{"formula": "K2HgSiTe4", "sg": "I-42m", "xc": "PET-MAD-S 1.6 (machine-learned potential)", "stiffness matrix element C44 [GPa]": 8.44, "Voigt-Reuss-Hill Poisson ratio ν_VRH": 0.261, "speed of sound (longitudinal, polycrystalline) [km s⁻¹]": 2.560, "transverse acoustic velocity vT in polycrystalline form [km s⁻¹]": 1.457, "ΘD (elastic) [K]": 149.8}
{"formula": "V6MnCo", "sg": "Cmmm", "case": "(010) plane strained biaxially by -0.75%", "xc": "r²SCAN", "a-axis length [Å]": 5.763, "b-axis lattice constant [Å]": 17.50, "cell parameter along the c axis [Å]": 5.763, "volumetric mass density [g/cm^3]": 7.193, "mean nearest-neighbour (NN) spacing [Å]": 2.496, "shortest Co nearest-neighbour distance [Å]": 2.512}
{"formula": "MgInF5", "sg": "Immm", "xc": "r²SCAN", "absorption edge at α = 10 μm⁻¹ [eV]": 5.934, "optical reflectivity at a wavelength of 589 nm [%]": 3.176, "optical constant n at 589 nm": 1.434, "k (589 nm)": 0.000, "optical constant n at 193 nm": 1.539, "k (193 nm)": 0.241}
{"formula": "La2MnIr2", "sg": "C2/m", "xc": "PBEsol", "total magnetic moment per atom [μB per atom]": 0.00}